## transition state of the gas-phase reaction Hf(CH3O)(MeCp)2(CH3) + HOSiH2OSiH2OH → Hf(OSiH2OSiH2OH)(CH3O)(MeCp)2 + CH4, singlet path; path: direct proton transfer from the second OH; second reactant: a molecular model of a pair of neighbouring silanols; surface modeled: silica
ωB97X-D3(BJ) results
Hf-C distance (breaking bond): 2.54 Å
Hf-C Mayer bond order (breaking bond): 0.74
H-O distance (shorter breaking bond): 1.00 Å
H-O Mayer bond order (shorter breaking bond): 0.84
H-O distance (longer breaking bond): 1.07 Å
H-O Mayer bond order (longer breaking bond): 0.58

## freestanding (111)-oriented cubic fluorite CeO₂ (Fm-3m) film 5 cation layers thick, +2% in-plane biaxial strain, unpassivated
PBEsol on r²SCAN+rVV10 geometries results
remark: not checked against measurements
surface energy (mean of both faces, relative to the equally strained crystal): 0.93 J/m2
energy relative to the bulk cubic (fluorite, Fm-3m) phase without strain: 342.0 meV per cation
energy of the equally strained crystal that it was cut from relative to the bulk cubic (fluorite, Fm-3m) phase without strain: 32.9 meV per cation
magnitude of the difference between its faces' vacuum levels: 0.00 eV

## XeF₂ on an otherwise clean Pd(111) surface, non-dissociative adsorption, θ = 0.95 nm⁻²
r²SCAN+rVV10 results
remark: at best metastable, as a reacted form is lower in r2SCAN+rVV10
deformation energy of the surface: 0.01 eV
deformation energy of the adsorbate: 0.32 eV
interaction energy of the deformed adsorbate and surface: -0.85 eV
nonlocal dispersion term of the adsorption energy: -0.17 eV
zero-point energy change on adsorption: -0.02 eV
highest harmonic wavenumber of the adsorbate: 462 cm-1

## Na at the Σ3 symmetric tilt boundary with (111) boundary plane and [1-10] tilt axis in fcc Cu, Cu substitutional site, 2.1 Å off the boundary plane, 1 solute/0.66 nm²
DFT-r2SCAN results
remark: this method missed its lab check
segregation energy from a substitutional site in bulk Cu (negative if bound): 0.01 eV

## a-SiO₂ with 2.1 OSiMe3/nm² and 2.1 OH/nm², C atom (in C11H20O2; bonded to O and 2 C, and to C of the surface) of reacted 2,2,6,6-tetramethyl-3,5-heptanedione (enol) (turned into C12H23O2 (with CH3 from the slab, on Si)), areal coverage of 0.69 per square nanometer
HSE06 ΔSCF on r²SCAN+rVV10 geometries results
remark: its lab check passed, but had no case like this; one small patch, and a learned potential made the glass; the surface is metastable, as it has a lower form; other products may be lower
core-level C 1s binding energy (from the vacuum level of the adsorbate-free surface, calibrated to one measured line): 291.21 eV

## the aqueous cleavage of the Ga-O bond of Ga(OH)2(H2O)-OGa(OH)2(H2O) (a cluster model of Ga2O3) by HF2⁻, 3 further explicit waters, etchant at 1 mol/L, a path on which the metal first binds the new group
ωB97M-V/SMD//B3LYP-D4 results
remark: this method missed its lab check; includes the metal's uptake of water; the metal may hold too few waters; forms with a further bridge, which can be much lower, were left out
Gibbs energy of the product complex relative to the separated reactants (25 °C): -22.4 kJ/mol

## Mo(CH3C(O)CHC(CH2)O)(acac) adsorbed on Mo(111), acac: acetylacetonate
RPBE//rev-vdW-DF2 results
remark: the same calculation in rev-vdW-DF2 missed its lab check
formation energy (against Mo(s), CH4(g), H2O(g) and H2(g)): 10.28 eV

## diamond cubic Si (space group Fd-3m), vacancy of Si next to interstitial Li, charge +1, spin 1, about C3v symmetry, nucleus: Si with 4 Si at 2.36 Å, 5.82 Å from the atom with the most spin, mean of 3 alike
DD-PBE0 on HSE06 geometries results
remark: the isotropic part lacks core polarization
isotropic ²⁹Si hyperfine coupling a: -4.00 MHz
axial ²⁹Si hyperfine coupling b (A∥ = a + 2b): -0.86 MHz

## single-atom Al adsorbate on the S face of unsupported Janus 2H MoSSe monolayer
r²SCAN+rVV10 results
remark: depends on the cell's size; a carrier spreads over the cell; not checked against measurements
binding energy of the free neutral atom to the sheet (positive if bound): 1.89 eV

## wurtzite aluminum nitride, vacancy–Zn defect pair (V_Al–Zn_Al), spin-polarized, total moment 3 μB at charge state -1 and 2 μB at charge state -2
DFT-r2SCAN results
remark: the spin is unsure; the pair isn't bound at some charges; such energies were too low in their lab check
vertical emission energy if radiative (electron capture at charge -1): 2.58 eV
vertical photoionization energy (electron release from charge -2): 3.61 eV
vertical emission energy if radiative (hole capture at charge -2): 1.30 eV
vertical photoionization energy (hole release from charge -1): 2.33 eV

## SiO2 on Si0.75Ge0.25(110) strained to Si, Si atom (bonded to 3 O at 1.62 to 1.64 Å and 1 Si at 2.41 Å; 1.2 Å from the defect's centre; 4.0 Å into the amorphous SiO2 from the interface) at an O vacancy (charge 0; 3.4 Å into the amorphous SiO2 from the interface) in a stack
HSE06 ΔSCF results
remark: atoms' shifts narrowly missed their lab check; one small model of the interface; the frozen core made Si's shifts 12% too large in test molecules
core-level Si 2p binding-energy shift (relative to the same atom without the defect): -0.63 eV

## loss of H⁺ and H₂O from [Cu(C₃H₄N₂)₂(H₂O)₄]²⁺ to give [Cu(C₃H₄N₂)₂(OH)(H₂O)₂]⁺ in aqueous solution, ligand, in any protonation state: pyrazole
r²SCAN-D4/SMD//B3LYP-D4 with 12 explicit outer waters results
remark: the same calculation in ωB97M-V/SMD missed its lab check; the method's mean absolute error on like measurements is 2.6 log units
pKa at 25 °C: 3.2

## monoclinic ZrO2 (space group P21/c), Tc on Zr's site, charge -1, spin 1, about C1 symmetry, nucleus: Tc with 6 O at 2.00 to 2.22 Å, part of the defect and with the most spin
PBEsol on HSE06 geometries results
remark: not checked against measurements
quadrupole coupling eQVzz/h of ⁹⁹Tc: -49.1 MHz

## amorphous Ta2O5, reaction Ta-O + HBr → Ta-Br + H-O of one molecule with one Ta-O bond, at one 2.01 Å bond picked for a low transition state, with the attacked Ta bonded to 5 O, and the leaving O to 3 Ta at angles of 100° and 141° to the bond
r²SCAN+rVV10 results
remark: this method missed its lab check on reaction energies; a learned potential made the glass; the search is unsure in glasses with a metal; the attacked bond doesn't fully break
free energy of reaction (each gas at 1 bar, 25 °C): 0.98 eV
free energy of reaction (each gas at 1 bar, 400 °C): 1.59 eV
free energy of reaction (each gas at 1 bar, 900 °C): 2.38 eV

## interstitial hydrogen in amorphous gallium tin zinc oxide (Ga:Sn:Zn = 1:2:4)
HSE06 (relaxed in HSE06) results
remark: a learned potential made the glass; not checked against measurements
standard deviation over sites of the lowest single-hop barrier (charge +1, the proton moves to another O): 0.29 eV
standard deviation over sites of the lowest single-hop barrier (charge -1, H moves among the metals): 0.39 eV

## quartz-type germanium oxide, Y–Al defect pair (Y_Ge–Al_Ge), charge -1, spin 1/2, about C1 symmetry, nucleus: Ge with 4 O at 1.72 to 1.75 Å, 3.09 Å from the atom with the most spin
DD-PBE0 on HSE06 geometries results
quadrupole coupling eQVzz/h of ⁷³Ge: 24.1 MHz
net spin on the atom (in its Voronoi cell): -0.002 electrons